First-principles data

We ran r²SCAN+rVV10//rev-vdW-DF2 on the reaction Ru(cyclo[CCHCHCHCHCH])(chd)* → Ru(chd)* + cyclo[CCHCHCHCHCH]* on Ru(0001) precovered with 7.5 CO per nm² (1.59 nm² cell, chd: 1,3-cyclohexadiene) (remark: the same calculation in rev-vdW-DF2 missed its lab check on clean surfaces' barriers) and found that its activation barrier from the adsorbed reactant is 0.55 eV and its reverse activation barrier from the separately adsorbed products is 0.39 eV.
When SiHOH* dissociation to SiOH* + H* at the (111) surface of molybdenum is calculated with optB88-vdW//rev-vdW-DF2 (remark: the same calculation in rev-vdW-DF2 missed its lab check), the activation barrier from the adsorbed reactant is 0.15 eV.
When the reaction CHCCHC* → CCHC* + CH* on Rh(111) is calculated with RPBE//rev-vdW-DF2 (remark: a much lower path may exist), the activation barrier from the adsorbed reactant is 1.28 eV.